Simulation summary

DFT-r2SCAN gives Rb3AcU2O9 (P-3m1, no. 164) a mean net atomic charge of Rb from Bader analysis of 0.85 e, a mean net atomic charge of Ac from Bader analysis of 2.31 e, a mean net atomic charge of U from Bader analysis of 2.97 e and a mean net atomic charge of O from Bader analysis of -1.20 e.
DFT-r2SCAN predicts that Cr2Co5Ni4 (C2/m, no. 12) has a mean net atomic charge of Cr from Bader analysis of 0.72 e, a mean net atomic charge of Co from Bader analysis of -0.05 e and a mean net atomic charge of Ni from Bader analysis of -0.29 e.
DFT-r2SCAN gives ordered K0.5Na0.5F (R-3m, no. 166) a mean net atomic charge of K from Bader analysis of 0.86 e, a mean net atomic charge of Na from Bader analysis of 0.90 e and a mean net atomic charge of F from Bader analysis of -0.88 e.
r2SCAN+U predicts that synchysite-(Ce) (CaCe(CO3)2F) has a mean net atomic charge of Ca from Bader analysis of 1.67 e, a mean net atomic charge of Ce from Bader analysis of 2.34 e, a mean net atomic charge of C from Bader analysis of 2.38 e, a mean net atomic charge of O from Bader analysis of -1.33 e and a mean net atomic charge of F from Bader analysis of -0.79 e.
DFT-r2SCAN predicts that PdPtAl (P63/mmc) has a mean net atomic charge of Pd from Bader analysis of -1.08 e, a mean net atomic charge of Pt from Bader analysis of -0.94 e and a mean net atomic charge of Al from Bader analysis of 2.02 e.
r2SCAN+rVV10 gives Rb2HoYSe4 (P2/m) a mean net atomic charge of Rb from Bader analysis of 0.79 e, a mean net atomic charge of Ho from Bader analysis of 1.91 e, a mean net atomic charge of Y from Bader analysis of 1.98 e and a mean net atomic charge of Se from Bader analysis of -1.37 e.
DFT-r2SCAN predicts that SrPt3Ge2 (P6_3/mmc, no. 194) has a mean net atomic charge of Sr from Bader analysis of 1.45 e, a mean net atomic charge of Pt from Bader analysis of -0.73 e and a mean net atomic charge of Ge from Bader analysis of 0.36 e.
DFT-r2SCAN gives ScInS2 (P6_3/mmc, no. 194) a mean net atomic charge of Sc from Bader analysis of 1.86 e, a mean net atomic charge of In from Bader analysis of 0.70 e and a mean net atomic charge of S from Bader analysis of -1.28 e.
r2SCAN+rVV10 predicts that Ba2Zn2As3 (C2/m) has a mean net atomic charge of Ba from Bader analysis of 1.30 e, a mean net atomic charge of Zn from Bader analysis of 0.47 e and a mean net atomic charge of As from Bader analysis of -1.18 e.
DFT-r2SCAN predicts that Ni3Pd12Zn (P4/mmm, no. 123) has a mean net atomic charge of Ni from Bader analysis of 0.37 e, a mean net atomic charge of Pd from Bader analysis of -0.14 e and a mean net atomic charge of Zn from Bader analysis of 0.58 e.
DFT-r2SCAN gives CaZr2Pt2 (I4/mmm, no. 139) a mean net atomic charge of Ca from Bader analysis of 1.39 e, a mean net atomic charge of Zr from Bader analysis of 1.50 e and a mean net atomic charge of Pt from Bader analysis of -2.20 e.
DFT-r2SCAN predicts that Ti3S (P4_2/n, no. 86) has a mean net atomic charge of Ti from Bader analysis of 0.63 e and a mean net atomic charge of S from Bader analysis of -1.88 e.
DFT-r2SCAN predicts that Y2Au4Zn (C2/m, no. 12) has a mean net atomic charge of Y from Bader analysis of 1.79 e, a mean net atomic charge of Au from Bader analysis of -0.92 e and a mean net atomic charge of Zn from Bader analysis of 0.11 e.
DFT-r2SCAN gives Sc2AuGa2 (P4/mbm, no. 127) a mean net atomic charge of Sc from Bader analysis of 1.52 e, a mean net atomic charge of Au from Bader analysis of -1.45 e and a mean net atomic charge of Ga from Bader analysis of -0.79 e.
DFT-r2SCAN predicts that CaScF5 (C2/c, no. 15) has a mean net atomic charge of Ca from Bader analysis of 1.72 e, a mean net atomic charge of Sc from Bader analysis of 2.26 e and a mean net atomic charge of F from Bader analysis of -0.79 e.
r2SCAN+rVV10 gives SrCuScTeSe2 (Cmcm, no. 63) a mean net atomic charge of Sr from Bader analysis of 1.50 e, a mean net atomic charge of Cu from Bader analysis of 0.20 e, a mean net atomic charge of Sc from Bader analysis of 1.77 e, a mean net atomic charge of Te from Bader analysis of -1.04 e and a mean net atomic charge of Se from Bader analysis of -1.21 e.
r2SCAN+rVV10 predicts that FrKNaSb (P-3m1, no. 164) has a mean net atomic charge of Fr from Bader analysis of 0.60 e, a mean net atomic charge of K from Bader analysis of 0.71 e, a mean net atomic charge of Na from Bader analysis of 0.76 e and a mean net atomic charge of Sb from Bader analysis of -2.06 e.
DFT-r2SCAN predicts that Sc6RhPd2 (Immm) has a mean net atomic charge of Sc from Bader analysis of 1.18 e, a mean net atomic charge of Rh from Bader analysis of -3.06 e and a mean net atomic charge of Pd from Bader analysis of -2.00 e.
r2SCAN+rVV10 predicts that Sr2SnSb2 (P4/mbm, no. 127) has a mean net atomic charge of Sr from Bader analysis of 1.37 e, a mean net atomic charge of Sn from Bader analysis of -0.44 e and a mean net atomic charge of Sb from Bader analysis of -1.15 e.
r2SCAN+U gives NaBaCrF6 (P312, no. 149) a mean net atomic charge of Na from Bader analysis of 0.90 e, a mean net atomic charge of Ba from Bader analysis of 1.77 e, a mean net atomic charge of Cr from Bader analysis of 2.06 e and a mean net atomic charge of F from Bader analysis of -0.79 e.
r2SCAN+rVV10 predicts that ordered Hg0.5Cd0.5Te (P-4m2, no. 115) has a mean net atomic charge of Hg from Bader analysis of 0.18 e, a mean net atomic charge of Cd from Bader analysis of 0.59 e and a mean net atomic charge of Te from Bader analysis of -0.39 e.
DFT-r2SCAN predicts that TiNi2Au (Pmmn) has a mean net atomic charge of Ti from Bader analysis of 1.51 e, a mean net atomic charge of Ni from Bader analysis of -0.27 e and a mean net atomic charge of Au from Bader analysis of -0.98 e.
DFT-r2SCAN gives Sr4Ru6O18Cl (I23, no. 197) a mean net atomic charge of Sr from Bader analysis of 1.68 e, a mean net atomic charge of Ru from Bader analysis of 2.07 e, a mean net atomic charge of Cl from Bader analysis of -0.80 e and a mean net atomic charge of O from Bader analysis of -1.02 e.
r2SCAN+U gives Ni3PtO2(BO3)2 (C2/m, no. 12) a mean net atomic charge of Ni from Bader analysis of 1.38 e, a mean net atomic charge of Pt from Bader analysis of 1.60 e, a mean net atomic charge of B from Bader analysis of 2.41 e and a mean net atomic charge of O from Bader analysis of -1.32 e.